Simulation summary

According to DD-PBE0 on HSE06 geometries, the (As_Ga + Te_As) complex in gallium(III) arsenide (charge 0, spin 1/2, about C3v symmetry, nucleus: Ga with 4 As at 2.45 to 2.46 Å, 3.18 Å from the atom with the most spin, mean of 3 alike) (remark: rough, as it's sensitive to the k-mesh; the isotropic part lacks core polarization) has an A_iso(⁶⁹Ga) of -7.62 MHz and an axial hyperfine coupling constant b of ⁶⁹Ga (with A∥ = a + 2b) of -1.09 MHz.
At the hybrid DFT (HSE06) level, the point defect Os_Ga in gallium(III) nitride (charge +3, spin 1, about C3v symmetry, nucleus: Ga with 4 N at 1.91 to 2.07 Å, 3.27 Å from the atom with the most spin, mean of 6 alike) (remark: the isotropic part lacks core polarization) shows an A_iso(⁶⁹Ga) of 15.0 MHz and an axial hyperfine coupling constant b of ⁶⁹Ga (with A∥ = a + 2b) of 3.66 MHz.
At the hybrid DFT (HSE06) level, the (Ga_Si + Ga_Si) complex in zinc-blende Si0.5Ge0.5 (an ordered alloy, charge -1, spin 1/2, about C2v symmetry, nucleus: Ga with 4 Ge at 2.42 to 2.45 Å, part of the defect, 2.44 Å from the atom with the most spin, mean of 2 alike) (remark: the cell is far too small for this state; the isotropic part lacks core polarization) shows an A_iso(⁶⁹Ga) of -24.6 MHz and an axial hyperfine coupling constant b of ⁶⁹Ga (with A∥ = a + 2b) of 20.3 MHz.
According to DD-PBE0 on HSE06 geometries, Re on Ga's site in β-Ga2O3 in C2/m (charge +3, spin 1/2, on the Ga site with 6 O at a mean 2.00 Å, about Cs symmetry, nucleus: Ga with 4 O at 1.81 to 1.92 Å, 3.42 Å from the atom with the most spin, mean of 2 alike) (remark: the isotropic part lacks core polarization) has an A_iso(⁶⁹Ga) of 49.8 MHz and an axial hyperfine coupling constant b of ⁶⁹Ga (with A∥ = a + 2b) of 4.17 MHz.
At the r2SCAN on HSE06 geometries level, the (Te_P + V_Ga) complex in gallium(III) phosphide (charge -1, spin 1/2, about Cs symmetry, nucleus: Ga with 4 P at 2.35 to 2.38 Å, 2.35 Å from the atom with the most spin) (remark: the isotropic part lacks core polarization; in a test radical the isotropic part was over 25% off the all-electron value) shows an A_iso(⁶⁹Ga) of -41.4 MHz and an axial hyperfine coupling constant b of ⁶⁹Ga (with A∥ = a + 2b) of -1.30 MHz.
According to hybrid DFT (HSE06), F on O's site next to Ga on Mg's site in MgO in Fm-3m (charge +1, spin 1/2, about C4v symmetry, nucleus: Ga with 5 O at 1.94 to 2.15 Å, part of the defect and with the most spin) (remark: this charge is never the stable one; the isotropic part lacks core polarization) has an A_iso(⁶⁹Ga) of 6267 MHz and an axial hyperfine coupling constant b of ⁶⁹Ga (with A∥ = a + 2b) of 45.8 MHz.
According to PBEsol on HSE06 geometries, the (Ga_Sn + Nb_Sn) complex in tetragonal rutile stannic oxide (charge +1, spin 1/2, about Cs symmetry, nucleus: Ga with 5 O at 1.91 to 2.17 Å, part of the defect, 2.17 Å from the atom with the most spin) (remark: the isotropic part lacks core polarization) has an A_iso(⁶⁹Ga) of -40.5 MHz and an axial hyperfine coupling constant b of ⁶⁹Ga (with A∥ = a + 2b) of 0.58 MHz.
At the hybrid DFT (HSE06) level, the (Ga_Hf + Sc_Hf) complex in ordered Hf0.5Zr0.5O2 in No. 7 (polar orthorhombic phase, Hf and Zr in alternate (001) planes, charge -1, spin 1/2, about C1 symmetry, nucleus: Ga with 6 O at 1.98 to 2.06 Å, part of the defect, 2.0 Å from the atom with the most spin) (remark: this charge is never the stable one; the isotropic part lacks core polarization) shows an A_iso(⁶⁹Ga) of -92.5 MHz and an axial hyperfine coupling constant b of ⁶⁹Ga (with A∥ = a + 2b) of 0.95 MHz.